Simulation summary

Hf_Nb in ferroelectric LiNbO₃ (1 in every 8 substituted) was studied in DFT-PBE, where its net spin moment of the cell equals 0.998 μB and its largest spin moment on one atom equals 0.116 μB.
V_La⁰ in NaCl-type LaSb (periodic cell with 32 atoms) was studied in PBE+D3(BJ), where its density of states within about 0.4 eV of the Fermi level equals 0.383 states/eV per atom.
Sc_Ca in cubic perovskite CaSnO₃ (1 in every 8 substituted) was studied in DFT-PBE (remark: doubtful), where its net spin moment of the cell equals 0.481 μB and its largest spin moment on one atom equals 0.408 μB.
Within PET-OMat-S (machine-learned potential), Hg_Ga (site 1 of 2) in Ga1 In2 N3 (P3m1, trigonal) (1 in every 6 substituted) is found to have a substitution energy of 3.24 eV.
Within DFT-PBEsol, O8 P1 V1 Y2 (I4̄m2, tetragonal) is found to have a density of 4.279 g/cm³, a mean distance to the nearest neighbour of 1.741 Å, a lattice constant a of 7.009 Å, a lattice constant c of 6.126 Å, a mean distance from V to its 4 nearest neighbours of 1.704 Å and a mean distance from P to its 4 nearest neighbours of 1.555 Å.
The (001) surface of rock-salt MgSe (Fm3̄m, cubic) (16.3 Å thick film) was studied in DFT (r2SCAN), where its electron affinity equals 3.00 eV.
Experimentally, O2 Si1 (amorphous) has a band gap of 8.9 eV (approximate). O2 Si1 (Pna2₁, orthorhombic) was studied in HSE03, where its theoretical band gap equals 7.13 eV.
When Fe1 Se1 (P4/nmm) is measured, the density is 6.7 g/cm³ (300 K). Fe1 Se1 (P6₃mc, hexagonal) was studied in DFT-PBE (remark: not the ground state), where its lattice constant a equals 3.897 Å, its lattice constant c equals 6.691 Å, its density equals 5.088 g/cm³, its mean distance to the nearest neighbour equals 2.418 Å and its shortest distance between two atoms equals 2.418 Å.
In the lab, Fe (bcc, Im-3m) shows a mean surface energy of 2.1 J/m². Within PW91, the (110) surface of Fe (Fm-3m) (8.4 Å film) (remark: doubtful) is found to have a surface energy of 3.44 J/m2.
Within DFT-PBE, Ga1 In3 O8 Zn2 (R3̄m, rhombohedral) is found to have a density of 6.307 g/cm³, a mean distance to the nearest neighbour of 2.071 Å, a lattice constant a of 6.330 Å, a lattice constant c of 15.32 Å and a mean distance from In to its 6 nearest neighbours of 2.193 Å.
Within DFT (LDA), V_P⁰ in As1 Ni2 P1 (P3m1, trigonal) (36-atom supercell, referenced to the pure elements) (remark: doubtful: it includes the strain energy of another functional's geometry) is found to have a defect formation energy of 1.04 eV.
The (101̄0) surface of delta′-NbN (5.1 Å thick film) was studied in DFT-PBEsol, where its surface energy equals 2.49 J/m2.